Relaxed structures from a DFT study of P on As's site at the As core of the 90° Shockley partial in GaAs (F-43m)

They can include metastable forms and reference structures, such as a clean host or a free molecule. Learned potentials proposed many of the starting structures, and made any amorphous part.

The defect in the dipole's cell (As287Ga288P, charge +2), relaxed in r2SCAN:
576
Lattice="19.6274 -19.6999 0.0151 21.968 19.6999 -0.0305 0 0 16.0337" pbc="T T T"
Ga 22.724 -15.989 0.009
As 15.68 -13.535 0.009
As 22.623 -13.535 0.006
Ga 18 -12.71 0.01
As 10.982 -10.259 0.021
As 17.969 -10.25 0.008
Ga 20.288 -9.433 0.006
As 20.324 -6.974 0.006
As 27.203 -6.99 0.001
Ga 22.642 -6.152 0.003
Ga 29.506 -6.202 0.017
Ga 8.601 -6.13 0.016
Ga 15.703 -6.146 0.002
As 8.509 -3.667 0.018
As 15.827 -3.687 0
As 22.764 -3.692 0.001
As 29.578 -3.746 0.003
Ga 3.813 -2.874 0.01
Ga 18.188 -2.872 0.004
Ga 25.085 -2.864 -0.006
As 18.523 -0.425 0.002
Ga 1.113 0.421 0.008
As 35.448 2.817 -0.002
As 21.142 2.873 -0.004
As 14.352 3.001 -0.003
Ga 23.476 3.709 -0.007
Ga 37.757 3.708 -0.016
Ga 16.643 3.755 -0.002
As 30.603 6.1 0.03
As 16.709 6.188 0.006
As 23.584 6.163 -0.003
Ga 19.006 6.993 -0.002
Ga 25.915 6.973 0.001
Ga 32.94 6.951 -0.002
As 12.133 9.414 -0.01
As 19.024 9.438 0.003
As 25.95 9.435 -0.002
Ga 14.426 10.218 0.021
Ga 21.323 10.264 -0.006
Ga 28.276 10.253 0.009
As 21.283 12.719 -0.011
As 28.25 12.721 -0.007
Ga 16.688 13.462 -0.008
Ga 23.586 13.54 -0.014
As 23.474 15.998 -0.025
As 3.465 -0.419 0.06
Ga 7.896 0.424 0.07
Ga 30.588 3.614 0.084
As 14.398 12.66 0.06
Ga 31.903 -3.044 0.161
Ga 13.899 0.617 0.246
As 32.435 -0.645 0.71
Ga 11.624 0.616 1.334
As 34.726 -0.624 1.736
Ga 12.177 -6.066 1.948
As 12.236 -3.578 1.863
As 28.789 -0.479 1.945
Ga 24.326 0.427 1.931
As 10.966 2.934 1.904
As 16.985 -16.818 2.007
Ga 19.288 -15.982 2.011
As 19.17 -13.531 2.01
As 26.043 -13.502 1.991
Ga 14.471 -12.749 2.014
Ga 21.474 -12.71 2.008
As 14.467 -10.266 2.009
As 21.44 -10.256 2.007
As 28.307 -10.257 1.992
Ga 30.616 -9.506 2.004
Ga 9.818 -9.402 2.029
Ga 16.801 -9.436 2.014
Ga 23.741 -9.431 2.007
As 30.607 -7.081 2.008
As 16.841 -6.967 2.019
As 23.77 -6.98 2.006
As 9.829 -6.908 2.016
Ga 19.178 -6.154 2.012
Ga 26.075 -6.174 2.002
As 5.024 -3.678 2.023
As 19.305 -3.693 2.018
As 26.175 -3.718 1.994
Ga 35.106 -3.043 2.007
Ga 21.644 -2.86 2.003
Ga 28.484 -2.936 2.006
Ga 14.674 -2.825 1.984
As 21.968 -0.411 1.983
Ga 17.485 0.429 2.023
Ga 39.278 0.432 1.964
As 4.237 2.874 1.998
As 17.714 2.878 2.004
As 24.637 2.873 1.986
Ga 34.157 3.566 2.003
Ga 20.024 3.704 2.002
Ga 27.011 3.667 1.996
Ga 6.488 3.763 1.962
Ga 13.213 3.824 1.978
As 27.089 6.136 1.999
As 34.103 6.067 1.992
As 13.269 6.24 2.005
As 20.129 6.157 2.003
Ga 29.438 6.937 2.04
Ga 8.701 7.015 1.951
Ga 15.575 6.992 2.009
Ga 22.438 6.987 2.002
As 15.577 9.428 2.022
As 22.473 9.445 2
As 29.464 9.425 2.013
Ga 17.872 10.24 2.007
Ga 24.789 10.267 2
As 17.833 12.687 2.006
As 24.762 12.729 1.994
Ga 20.118 13.523 1.994
Ga 27.081 13.558 1.999
As 19.998 15.977 1.976
Ga 22.282 16.812 1.975
As 21.972 19.271 1.976
Ga 32.893 -6.303 2.115
Ga 7.344 -2.812 2.06
As 15.179 -0.405 2.066
Ga 4.637 0.43 2.057
As 31.712 2.759 2.132
As 32.852 -3.874 2.221
As 7.026 -0.355 2.199
Ga 31.037 0.382 2.443
As 11.758 -0.371 3.671
Ga 11.171 -2.771 3.919
As 38.082 -0.432 3.908
Ga 27.646 0.402 3.901
Ga 35.694 0.413 3.873
Ga 9.857 3.811 3.936
As 9.845 6.237 3.949
As 20.439 -16.823 4.015
Ga 22.726 -15.986 4.016
As 15.678 -13.544 4.013
As 22.616 -13.54 4.013
Ga 17.999 -12.717 4.013
Ga 24.906 -12.717 4.009
As 10.983 -10.27 4.025
As 17.972 -10.259 4.013
As 24.864 -10.273 4.009
Ga 27.159 -9.477 4
Ga 13.305 -9.397 4.006
Ga 20.29 -9.439 4.011
As 20.328 -6.982 4.011
As 27.158 -7.045 4.007
As 13.325 -6.905 3.986
Ga 29.468 -6.338 4.012
Ga 22.642 -6.154 4.008
Ga 15.681 -6.117 4.021
Ga 8.672 -6.024 4.026
As 29.461 -3.923 4
As 36.237 -3.771 4.031
As 22.763 -3.698 4.003
As 15.777 -3.647 4.031
As 8.693 -3.511 4.029
Ga 3.786 -2.887 4.015
Ga 18.16 -2.853 4.018
Ga 25.081 -2.878 3.996
As 3.454 -0.429 4.015
As 25.345 -0.424 3.972
Ga 1.129 0.425 3.992
Ga 20.866 0.425 4.015
As 28.15 2.824 4.022
As 14.291 2.883 3.965
As 21.152 2.874 4.002
As 35.419 2.854 3.992
As 7.574 2.991 3.988
Ga 16.588 3.698 4.004
Ga 23.488 3.704 3.994
Ga 37.756 3.699 3.975
As 16.682 6.149 4.013
As 23.596 6.164 4
Ga 32.942 6.936 4.006
Ga 12.138 7.021 4.007
Ga 18.985 6.966 4.006
Ga 25.928 6.983 4.001
As 12.129 9.445 4.012
As 19.012 9.416 4.007
As 25.97 9.454 4
Ga 14.439 10.196 4.039
Ga 21.311 10.251 4.004
Ga 28.302 10.29 4.009
As 21.273 12.707 3.998
As 28.306 12.776 3.998
Ga 16.69 13.479 4.019
Ga 23.575 13.529 3.995
As 23.455 15.985 3.983
Ga 18.851 16.815 3.977
As 18.507 -0.406 4.065
Ga 14.061 0.42 4.06
Ga 30.574 3.601 4.128
As 30.599 6.089 4.07
As 14.423 12.624 4.079
Ga 31.67 -3.048 4.235
Ga 8.051 0.607 4.262
As 31.156 -0.644 4.766
Ga 10.32 0.61 5.353
As 28.853 -0.626 5.759
As 34.782 -0.484 5.923
Ga 39.251 0.421 5.923
As 10.944 2.929 5.917
As 16.962 -16.825 6.014
Ga 19.272 -15.993 6.017
As 19.16 -13.539 6.021
As 26.043 -13.501 6.025
Ga 14.509 -12.705 6.018
Ga 21.466 -12.719 6.02
As 21.431 -10.265 6.019
As 28.309 -10.257 6.005
As 14.486 -10.237 6.007
Ga 30.611 -9.483 6.033
Ga 9.819 -9.407 6.029
Ga 16.816 -9.426 6.015
Ga 23.732 -9.442 6.012
As 30.604 -7.055 6.04
As 16.855 -6.964 6.011
As 23.756 -6.993 6.014
As 9.829 -6.913 6.028
Ga 19.188 -6.152 6.013
Ga 26.061 -6.204 6.013
Ga 12.174 -6.067 6.009
As 26.129 -3.758 6.012
As 5 -3.703 6.013
As 19.316 -3.695 6.01
As 12.227 -3.573 6.005
Ga 28.429 -3.03 5.986
Ga 21.655 -2.865 6.01
Ga 35.079 -2.948 6.018
Ga 7.313 -2.835 6.014
As 21.976 -0.416 6.015
Ga 4.484 0.433 6.039
Ga 24.301 0.438 5.995
As 4.233 2.884 6.007
As 17.697 2.871 6.012
As 24.62 2.881 6.007
Ga 13.235 3.728 5.975
Ga 20.018 3.693 6.005
Ga 26.979 3.694 6
Ga 34.238 3.686 6.035
Ga 6.498 3.763 6.018
As 34.156 6.148 6.01
As 13.257 6.171 5.996
As 20.124 6.15 6.01
As 27.078 6.155 6.012
Ga 8.706 7.008 5.969
Ga 15.557 6.966 6.02
Ga 22.437 6.977 6.004
Ga 29.423 6.962 6.047
As 15.575 9.405 6.04
As 22.47 9.436 6.006
As 29.458 9.441 6.021
Ga 17.871 10.221 6.012
Ga 24.786 10.254 6.004
As 17.841 12.666 6.01
As 24.754 12.715 5.998
Ga 20.119 13.527 6.001
Ga 27.071 13.537 5.996
As 20.006 15.986 5.987
Ga 22.288 16.821 5.987
As 21.98 19.282 5.959
Ga 32.9 -6.291 6.093
Ga 14.639 -2.795 6.058
As 6.78 -0.414 6.098
Ga 17.333 0.429 6.067
As 31.911 2.818 6.15
As 32.867 -3.858 6.172
As 14.934 -0.342 6.196
Ga 32.555 0.438 6.455
As 10.19 -0.4 7.677
Ga 10.827 -2.798 7.92
As 25.504 -0.422 7.937
Ga 27.901 0.414 7.896
Ga 35.935 0.389 7.878
Ga 9.871 3.78 7.934
As 20.434 -16.824 8.023
Ga 22.723 -15.989 8.026
As 15.681 -13.533 8.026
As 22.623 -13.536 8.023
Ga 18 -12.709 8.027
Ga 24.904 -12.676 8.018
As 10.982 -10.26 8.038
As 17.97 -10.249 8.025
As 24.879 -10.235 8.018
Ga 13.314 -9.423 8.015
Ga 20.289 -9.432 8.023
Ga 27.182 -9.436 8.009
As 20.325 -6.973 8.023
As 27.203 -6.99 8.018
As 13.354 -6.947 7.993
Ga 22.643 -6.152 8.02
Ga 29.507 -6.202 8.037
Ga 8.6 -6.131 8.032
Ga 15.703 -6.146 8.019
As 36.228 -3.798 8.005
As 8.508 -3.667 8.034
As 15.827 -3.687 8.016
As 22.768 -3.691 8.019
As 29.565 -3.746 8.031
Ga 3.811 -2.874 8.028
Ga 18.188 -2.871 8.02
Ga 25.091 -2.864 8.014
As 18.523 -0.425 8.019
As 38.232 -0.44 7.961
Ga 1.112 0.421 8.025
Ga 20.851 0.427 8.002
As 35.448 2.823 8.019
As 7.624 2.889 8.001
As 21.142 2.873 8.012
As 28.187 2.853 7.982
As 14.352 3.001 8.014
Ga 23.476 3.709 8.009
Ga 37.758 3.71 8.002
Ga 16.642 3.756 8.015
As 30.604 6.097 8.047
As 9.839 6.209 7.968
As 16.708 6.19 8.025
As 23.584 6.163 8.014
Ga 32.94 6.95 8.016
Ga 12.139 6.984 7.998
Ga 19.006 6.993 8.015
Ga 25.915 6.973 8.017
As 12.133 9.412 8.007
As 19.023 9.439 8.02
As 25.949 9.435 8.014
Ga 14.43 10.208 8.046
Ga 21.322 10.264 8.011
Ga 28.276 10.252 8.025
As 21.282 12.72 8.007
As 28.25 12.72 8.009
Ga 16.689 13.461 8.008
Ga 23.586 13.54 8.003
As 23.472 15.998 7.994
Ga 18.85 16.796 7.996
As 3.464 -0.419 8.077
Ga 7.895 0.423 8.086
Ga 30.59 3.611 8.102
As 14.404 12.645 8.087
Ga 31.874 -3.018 8.24
Ga 13.899 0.618 8.263
As 32.436 -0.63 8.74
Ga 11.624 0.616 9.351
As 34.73 -0.624 9.753
As 12.236 -3.578 9.879
Ga 24.327 0.427 9.948
As 10.966 2.934 9.921
As 16.985 -16.818 10.025
Ga 19.288 -15.982 10.029
As 19.171 -13.531 10.027
As 26.044 -13.502 10.008
Ga 14.471 -12.748 10.032
Ga 21.474 -12.709 10.025
As 14.467 -10.265 10.026
As 21.44 -10.256 10.024
As 28.307 -10.256 10.009
Ga 30.616 -9.505 10.02
Ga 9.818 -9.402 10.045
Ga 16.801 -9.436 10.031
Ga 23.742 -9.431 10.025
As 30.607 -7.08 10.028
As 16.841 -6.967 10.036
As 23.771 -6.979 10.023
As 9.829 -6.908 10.032
Ga 19.178 -6.154 10.029
Ga 26.076 -6.174 10.02
Ga 12.177 -6.066 9.965
As 5.024 -3.678 10.04
As 19.305 -3.693 10.034
As 26.176 -3.717 10.02
Ga 35.106 -3.043 10.025
Ga 21.644 -2.859 10.019
Ga 28.484 -2.935 10.038
Ga 14.673 -2.825 10
As 28.793 -0.478 9.966
As 21.969 -0.411 9.999
Ga 17.485 0.429 10.04
Ga 39.279 0.432 9.983
As 4.237 2.874 10.015
As 17.714 2.878 10.021
As 24.637 2.873 10.003
Ga 34.156 3.566 10.025
Ga 20.024 3.704 10.018
Ga 27.011 3.667 10.013
Ga 6.489 3.763 9.979
Ga 13.213 3.824 9.995
As 27.089 6.136 10.016
As 34.103 6.067 10.011
As 13.269 6.24 10.023
As 20.129 6.157 10.02
Ga 8.702 7.015 9.968
Ga 15.575 6.992 10.031
Ga 22.439 6.988 10.018
As 15.578 9.428 10.049
As 22.473 9.445 10.017
As 29.464 9.425 10.03
Ga 17.872 10.241 10.026
Ga 24.789 10.267 10.017
As 17.833 12.687 10.024
As 24.762 12.729 10.011
Ga 20.118 13.523 10.013
Ga 27.081 13.558 10.016
As 19.998 15.977 10.005
Ga 22.282 16.812 9.998
As 21.973 19.271 9.994
Ga 32.893 -6.3 10.135
Ga 7.344 -2.812 10.077
As 15.179 -0.405 10.083
Ga 4.637 0.43 10.074
Ga 29.438 6.937 10.056
As 7.026 -0.355 10.216
As 31.71 2.761 10.156
As 32.854 -3.871 10.273
Ga 31.04 0.383 10.476
As 11.758 -0.371 11.688
Ga 11.171 -2.771 11.936
As 38.08 -0.431 11.926
Ga 27.647 0.402 11.92
Ga 35.69 0.406 11.894
As 20.44 -16.823 12.032
Ga 22.727 -15.986 12.033
As 15.677 -13.545 12.031
As 22.617 -13.539 12.03
Ga 17.998 -12.718 12.03
Ga 24.907 -12.716 12.026
As 10.983 -10.269 12.042
As 17.972 -10.259 12.03
As 24.866 -10.273 12.027
Ga 27.161 -9.476 12.018
Ga 13.305 -9.396 12.022
Ga 20.29 -9.44 12.028
As 20.328 -6.982 12.028
As 27.159 -7.044 12.024
As 13.325 -6.905 12.002
Ga 29.468 -6.335 12.032
Ga 22.641 -6.154 12.025
Ga 15.681 -6.117 12.037
Ga 8.673 -6.023 12.043
As 29.479 -3.922 12.028
As 22.76 -3.698 12.021
As 15.776 -3.647 12.048
As 8.694 -3.511 12.045
Ga 3.788 -2.887 12.033
Ga 18.159 -2.853 12.034
Ga 25.076 -2.877 12.016
As 3.454 -0.429 12.033
As 25.345 -0.423 11.989
Ga 1.129 0.426 12.009
Ga 20.865 0.425 12.031
As 28.15 2.825 12.04
As 35.419 2.85 12.012
As 14.291 2.883 11.982
As 21.152 2.874 12.019
As 7.574 2.992 12.005
Ga 16.589 3.697 12.022
Ga 23.488 3.704 12.011
Ga 37.755 3.697 11.992
Ga 9.858 3.812 11.953
As 16.683 6.148 12.032
As 9.846 6.239 11.966
As 23.596 6.165 12.016
Ga 32.942 6.937 12.023
Ga 12.139 7.023 12.025
Ga 18.986 6.966 12.023
Ga 25.928 6.984 12.017
As 12.129 9.448 12.029
As 19.013 9.416 12.025
As 25.97 9.454 12.017
Ga 21.312 10.25 12.021
Ga 28.302 10.29 12.025
As 21.274 12.706 12.016
As 28.306 12.777 12.014
Ga 16.688 13.481 12.034
Ga 23.576 13.528 12.012
As 23.457 15.985 12.002
Ga 18.84 16.816 12.003
As 36.222 -3.77 12.058
As 18.507 -0.407 12.081
Ga 14.061 0.42 12.077
Ga 30.571 3.608 12.147
As 30.597 6.093 12.088
Ga 14.436 10.208 12.064
As 14.417 12.64 12.108
Ga 31.698 -3.069 12.314
Ga 8.051 0.608 12.278
As 31.159 -0.656 12.8
Ga 10.321 0.61 13.37
As 28.85 -0.631 13.779
As 34.767 -0.498 13.937
Ga 39.251 0.421 13.939
As 10.944 2.929 13.933
As 16.963 -16.826 14.03
Ga 19.273 -15.993 14.034
As 19.16 -13.539 14.037
As 26.047 -13.498 14.042
Ga 14.509 -12.705 14.035
Ga 21.466 -12.719 14.036
As 21.431 -10.265 14.035
As 14.486 -10.237 14.024
As 28.316 -10.249 14.022
Ga 30.619 -9.47 14.049
Ga 9.819 -9.406 14.046
Ga 16.816 -9.426 14.032
Ga 23.732 -9.443 14.029
As 16.854 -6.965 14.028
As 23.754 -6.994 14.031
As 9.829 -6.912 14.045
Ga 19.187 -6.152 14.03
Ga 26.059 -6.205 14.03
Ga 12.174 -6.066 14.026
As 26.126 -3.76 14.029
As 5.002 -3.703 14.03
As 19.313 -3.695 14.027
As 12.227 -3.573 14.022
Ga 28.425 -3.035 14.003
Ga 35.02 -2.972 14.037
Ga 21.651 -2.864 14.027
Ga 7.315 -2.835 14.03
As 21.974 -0.416 14.031
Ga 24.299 0.439 14.012
As 4.235 2.886 14.024
As 17.697 2.869 14.029
As 24.618 2.882 14.024
Ga 13.235 3.728 13.992
Ga 20.018 3.693 14.021
Ga 26.977 3.696 14.017
Ga 6.5 3.766 14.035
As 20.125 6.15 14.026
As 34.156 6.149 14.026
As 13.258 6.171 14.013
As 27.078 6.156 14.029
Ga 8.71 7.014 13.986
Ga 15.557 6.968 14.037
Ga 22.438 6.977 14.021
As 22.471 9.435 14.023
As 29.458 9.443 14.038
Ga 17.872 10.223 14.029
Ga 24.787 10.253 14.021
As 17.839 12.668 14.027
As 24.755 12.715 14.015
Ga 20.118 13.526 14.018
Ga 27.072 13.537 14.013
As 20.005 15.984 14.004
Ga 22.288 16.822 14.004
As 21.979 19.282 13.976
As 30.618 -7.038 14.057
Ga 32.901 -6.219 14.112
Ga 14.639 -2.795 14.075
As 6.781 -0.414 14.115
Ga 4.485 0.434 14.056
Ga 17.333 0.427 14.084
Ga 34.237 3.688 14.052
Ga 29.422 6.965 14.064
As 15.575 9.407 14.057
P 32.869 -3.853 14.187
As 14.934 -0.343 14.213
As 31.91 2.825 14.166
Ga 32.551 0.447 14.476
As 10.19 -0.4 15.693
Ga 10.828 -2.798 15.937
Ga 27.898 0.414 15.911
Ga 35.928 0.379 15.889
As 20.435 -16.824 16.039
Ga 24.904 -12.675 16.034
As 24.88 -10.234 16.034
Ga 13.314 -9.423 16.032
Ga 27.183 -9.435 16.025
As 13.354 -6.947 16.01
As 36.213 -3.798 16.013
As 25.501 -0.422 15.953
As 38.229 -0.44 15.976
Ga 20.85 0.426 16.019
As 7.625 2.89 16.018
As 28.185 2.853 15.998
Ga 9.871 3.781 15.951
As 9.84 6.21 15.984
Ga 12.139 6.986 16.014
Ga 18.838 16.796 16.003
